First-principles data

Compound	Symmetry	Method	E_form [eV atom⁻¹]	experiment
alpha′-FeCo	-	r²SCAN+rVV10	-0.2	-
As1 H1 O2	Pna2_1, No. 33	HSE06	-1.1	-
orthorhombic LaVO3	-	r²SCAN+U	-3.3	-
Dy1 F7 Hf1	P2_1, No. 4	r2SCAN	-4.3	-
D019 Mn3Ga	-	r2SCAN	-0.2	-
Ni1 O4 W1	P2/c, No. 13	r²SCANh	-2.1	formation enthalpy -1.9492 eV/atom (298 K)
Mg2 Ni1 Sc1	Cmcm, No. 63	r2SCAN	-0.2	-
CsHg(NO3)Cl2	P63/mmc	r²SCAN+rVV10	-1.0	-